## InGaZnO4 in the amorphous state, nearest metal to an H on metal at an O vacancy holding one H (charge +1)
HSE06 ΔSCF on r2SCAN geometries results
remark: not checked against measurements; a learned potential made the glass; without the cell's charged background, about 0.2 eV higher per unit of positive charge; some sites aren't minima in HSE06; some sites include a lasting rearrangement of the glass
core-level Zn 2p binding-energy shift (relative to its element's mean in the defect-free film, lowest of 17 sites where that is Zn): -0.24 eV
core-level Zn 2p binding-energy shift (relative to its element's mean in the defect-free film, highest of 17 sites where that is Zn): 1.17 eV
core-level Zn 2p binding-energy shift (relative to its element's mean in the defect-free film, mean over the 12 sites where it's bonded to 3 O and 1 H): 0.37 eV
core-level Zn 2p binding-energy shift (relative to its element's mean in the defect-free film, mean over the 4 sites where it's bonded to 4 O and 1 H): 0.12 eV